DFT results

Q: What does SevenNet-l3i5 (machine-learned potential) give for the neutral point defect v_{Hg} in B2 LiHg (Hg-rich environment, 32 atoms per supercell)?
A: The formation energy is 0.69 eV.